Calculated properties

| Crystal | Symmetry | System | Functional | Remark | Result |
|---|---|---|---|---|---|
| Co₆NbTi₅ | No. 12 | Co-site Ir (next to 5 Co, 2 Nb and 6 Ti), 1 out of 12 | r²SCAN | - | energy of substitution -1.27 eV |
| CuO | No. 131 | Cu-site Ag, 1 out of 16 | BEEF-vdW | - | mean density of states in a window of roughly ±0.4 eV centred on EF 0.553 states/eV per atom |
| La6AsS5 | C2/m | - | r²SCAN | - | unit-cell edge length a 7.273 Å; lattice constant b 12.60 Å; cell parameter along the c axis 7.270 Å; ρ 5.651 g/cm3; mean nearest-neighbour distance 2.960 Å; average bond length from As to its 6 closest atoms 2.991 Å |
| TiRh3In2 | P4/mmm | Ta substituting for Ti, 1 in 4 | r²SCAN | - | unit-cell edge length a 3.099 Å; cell parameter along the c axis 10.11 Å; mean distance between the dopant and its 8 nearest neighbours 2.647 Å; per-atom volume change ΔV/V0 1.073 % |
| ZnAl2SnO6 | R3 | neutral Al vacancy (site 1 of 2), 40-atom cell | PBEsol+D3(BJ) | - | calculated maximum bandgap in the neighbourhood of the Fermi energy 2.408 eV; calculated energy of the lowest unoccupied state relative to the highest occupied state 0.000 eV |
| Hf5TiN5 | C2/m | (100) surface, 4.7 Å film | PBEsol+DMFT | - | max. long-lived d moment (PM state) 0.083 μ_B; largest instantaneous d-electron local moment 1.342 μ_B; quasiparticle mass enhancement 1/Z 1.026 |
| KGdPdO3 | C2/m | (100) surface, 12.5 Å film | HSE06 | - | electron affinity χ 1.78 eV |
| Sc2Co3In | P63/mmc | - | LDA | - | mean density of states in a window of roughly ±0.4 eV centred on EF 1.188 states/eV per atom; spin polarisation of the electronic states near the Fermi level -23.21 %; highest spin moment of any atom 0.406 μ_B |
| AuIrBa₂Ge | No. 129 | - | PET-MAD-S 1.6 (machine-learned potential) | - | volume 30.7 A^3/atom |
| HfZr3Sb2As2 | P3m1 | neutral Sb interstitial, 32-atom cell, from the pure elements | MACE-MPA-0 (machine-learned potential) | - | defect formation enthalpy ΔHf 3.45 eV |
| AlRuZr | No. 157 | Al-site Zn, 1 out of 9 | MS-PBEl | - | mean density of states in a window of roughly ±0.4 eV centred on EF 0.681 states/eV per atom |
| AlCuNb(100) | No. 107 | thickness t = 7.2 Å | r²SCAN | - | mean density of states in a window of roughly ±0.2 eV centred on EF 0.655 states/eV per atom |
| WCo₂SiGe | No. 63 | - | r2SCAN+rVV10 | - | volume 12.6 A^3/atom |
| Y₂Ba₂Te₃SeH₂ | No. 69 | - | PBEsol | - | CBM effective mass 0.38 m0 |
| FeCr₃Mn₂O₈ | No. 166 | - | HSE06 | - | calculated maximum bandgap in the neighbourhood of the Fermi energy 2.502 eV; calculated energy of the lowest unoccupied state relative to the highest occupied state 2.502 eV; highest spin moment of any atom 4.177 μ_B |
| RuNbGe(112̄0) | No. 187 | thickness t = 4.2 Å | r²SCAN | doubtful | mean density of states in a window of roughly ±0.2 eV centred on EF 0.808 states/eV per atom |